RPBE//r²SCAN+rVV10 predicts that the reaction C3H7Si* → C3H7* + Si* at a full inhibitor layer of trichloro(propyl)silane (bound by Si(nPr)Cl3 → SiC3H7* + 3 Cl*; 2.0 per nm²) on Mo (110), bare (cell footprint 1.54 nm²) (remark: r2SCAN+rVV10 missed its lab check on layers' densities and losses; other bonds change too; the products may lie far above their lowest places) has an energy of reaction to the adsorbed products of 1.81 eV.
r²SCAN gives a Ga atom (with a share of the trapped electrons; neighbours O at 1.90, 1.90 and 1.91 Å; nearest metal Zn at 2.49 Å; 1.42 Å from the defect) at an O vacancy (charge 0; the missing O was bonded to 2 Ga and 2 Zn; nearest metals Ga at 1.4 Å, Zn at 1.6 Å, Zn at 2.3 Å, Ga at 2.4 Å and Zn at 3.5 Å) in am-InGaZnO₄ (remark: not checked against measurements; a learned potential made the glass; with the core hole its sign may differ) an initial-state Ga 1s core-level binding energy shift relative to the Ga average in the defect-free film of 0.08 eV and an initial-state Ga 1s core-level shift (CLS) from the same atom's binding energy in the pristine structure of -0.06 eV.
r²SCAN+rVV10 gives a freestanding HfO₂ membrane with (100) faces and 6 cation layers, derived from the monoclinic P21/c polymorph (biaxially strained by -3%, no adsorbates) (remark: not checked against measurements) a normal stress along the film's 5.03 Å in-plane cell edge for bulk material under identical strain (compression negative) of -15.30 GPa, an in-plane stress perpendicular to the 5.03 Å cell edge in the bulk crystal at the same strain (tensile positive) of -9.04 GPa, a σ_12 magnitude for bulk material strained to match the film (axis 1 along the 5.03 Å cell edge, axis 2 in-plane) of 0.01 GPa, a surface stress f along the 5.03 Å cell axis (f > 0 for tension) of 2.49 N/m, a transverse surface stress (90° to the 5.03 Å cell axis, tensile > 0) of -0.78 N/m and an abs. shear surface stress (along the 5.03 Å cell axis) of 0.01 N/m.
r²SCAN+rVV10 predicts that zinc blende AlN doped with 16.7% In on the cation sites (zero stress, one Al₄₀In₈N₄₈ special quasirandom structure (SQS)) (remark: not checked against measurements) has an energy above the wurtzite phase of 33.5 meV per formula unit.
r²SCAN-D4//ωB97X-D3(BJ) gives the gas-phase dissociative ionization e⁻ + BBr3(CO) → BBr3 + CO⁺ + 2 e⁻ (remark: not checked against measurements) a thermochemical threshold at 0 K of 14.10 eV.
r²SCAN+rVV10 gives C₂H₄ at the H-terminated 4H-SiC(0001) surface, one H atom per topmost Si (associative (non-dissociative) adsorption at 1.02 nm⁻²) a nearest nonbonded approach of adsorbate C to surface H of 3.00 angstrom, a maximum adsorption-induced C–H bond length change of 0.001 angstrom and a largest-magnitude change in C-C bond length on adsorption (signed) of 0.000 angstrom.
r²SCAN ΔSCF on r²SCAN+rVV10 geometries predicts that an O atom (in Cl2HMoO2; bonded to Mo) of the adsorbed product of the step O-MoOCl3* + H2O → O-MoOCl2(OH)* + HCl (earlier: MoOCl4 binds at O-H and loses Cl as HCl) on OH-terminated α-cristobalite SiO₂(101) bearing 4.9 single Si–OH groups per square nanometer (adsorbate coverage of 0.61 per nm²) (remark: not checked against measurements; the product may have lower forms) has a ΔE_B(O 1s) relative to Mo-bonded O in MoOCl₄ gas of -1.47 eV, an O 1s binding-energy shift excluding final-state relaxation, relative to O bound to Mo in gaseous MoOCl₄ of -0.91 eV and an O 1s final-state shift (screening part only) vs. Mo-bonded O in MoOCl₄(g) of -0.56 eV.
r²SCAN+rVV10 gives H_1 on clean TiN(100) (remark: not checked against measurements; the program warned about an electronic state) an atomic adsorption energy with respect to the isolated atom (negative means binding) of -2.235 eV.